cubic BSb by GW (G₀W₀@PBE) → calculated lowest direct band-gap energy E_dir 3.213 eV